Calculated properties

Within DFT (PBE), K2ClBr [P4/mmm] is found to have a formation energy from the elements of -1.90 eV/atom. A neutral In-on-Cd antisite defect in rhombohedral CdInAlO4 [R3m, #160] (28-atom host supercell) was studied in PBE+D3(BJ), where its computed largest Eg near the Fermi energy equals 0.789 eV and its computed HOMO-LUMO gap equals 0.000 eV. The (010) surface of CoWP [Pnma] (7.4 Å film) was studied in DFT (PBEsol), where its surface formation energy equals 2.88 J/m². Within PBE+D3(BJ), a P-for-Se substitution (next to 3 W) in hexagonal TaWSe4 [P-6m2, #187] (substituted fraction x = 1/16) is found to have a substitution energy E_sub of 1.21 eV. rock-salt LaSb was studied in DFT (PBE), where its electronic density of states near the Fermi level (within about 0.4 eV) equals 0.171 states/eV per atom. Hf substituting for Ta in TaNbCr4 [F-43m] (1 in 4) was studied in PET-OMAD-S (machine-learned potential), where its substitution energy E_sub equals 0.07 eV. A Se-for-I substitution in a sheet of In2SbI (x_Se = 25%) was studied in DFT (PBE) (remark: doubtful: the moment doesn't fit the electron count, so bands are partly filled on this k-mesh), where its net spin magnetic moment per cell equals 0.548 μ_B and its largest local magnetic moment (spin contribution) equals 0.117 μ_B. A 2D slab of orthorhombic WMoSTe3 [Pmc21, #26] (layer number N = 1) was studied in DFT (PBEsol) (remark: doubtful), where its E_vac − E_CBM equals 3.64 eV. rhombohedral Ge2RhVTe6 [R3, #146] was studied in PBE+D3(BJ), where its unit-cell parameter a equals 6.872 Å, its lattice parameter c equals 18.96 Å, its ρ equals 6.840 g/cm³, its average nearest-neighbor distance equals 2.595 Å and its average interlayer spacing equals 6.321 Å. Within r²SCAN+rVV10, trigonal Sn6C5Ge [P3m1, #156] is found to have a unit-cell parameter a of 3.640 Å and a lattice parameter c of 18.44 Å. Within hybrid DFT (HSE06), the (11-20) facet of rhombohedral Mg4SiGe [R-3m, #166] (11.2 Å thick) is found to have a computed band gap Eg of 0.62 eV. The (001) facet of monoclinic RbBiO2 [C2/c, #15] (10.1 Å thick) was studied in hybrid DFT (HSE06), where its E_vac − E_CBM equals 1.81 eV.